zirconium (Zr) (P6_3/mmc, No. 194), Re replacing Zr at the I_2 fault, (0001) plane,
functional: r²SCAN
remark: this method missed its lab check; a lower structure may be missing; may be too low, as whole planes slid
Δγ per 1% of sites (dilute random solution estimate): -14.8 mJ/m²

copper (Cu) (Fm-3m, No. 225), gallium on a copper site at a coherent twin boundary (CTB) on (111)
functional: r²SCAN
remark: this method missed its lab check
Δγ per 1% of sites (dilute random solution estimate): -2.7 mJ/m²

iridium (Ir) (Fm-3m, No. 225), calcium on an iridium site at a coherent twin boundary (CTB) on (111)
functional: r²SCAN
remark: this method missed its lab check; the reference site may not be converged
Δγ per 1% of sites (dilute random solution estimate): -9.6 mJ/m²

ruthenium (Ru) (P6_3/mmc, No. 194), Li replacing Ru at the I_2 fault, (0001) plane,
functional: r²SCAN
remark: this method missed its lab check; the reference site may not be converged
Δγ per 1% of sites (dilute random solution estimate): -18.8 mJ/m²

Al (Fm-3m), Li on Al's site at the intrinsic stacking fault on (111)
functional: r2SCAN (VASP)
remark: this method missed its lab check
Δγ per 1% of sites (dilute random solution estimate): -1.0 mJ/m²

rhodium metal (Rh) (Fm-3m, No. 225), W_Rh at the (111) intrinsic stacking fault
functional: r²SCAN
remark: this method missed its lab check
Δγ per 1% of sites (dilute random solution estimate): -14.8 mJ/m²